{"formula": "Zr3Se2Te4", "sg": "P-3m1", "case": "-1.5% biaxial strain in the (0001) plane", "xc": "r2SCAN+D3(BJ)", "length of lattice vector a [Å]": 3.849, "lattice parameter c [Å]": 19.87, "theoretical density [g cm⁻³]": 6.137, "⟨dNN⟩ [Å]": 2.822, "minimum distance from Se to its nearest neighbors [Å]": 2.705, "first-shell Se bond distance (max.) [Å]": 2.705}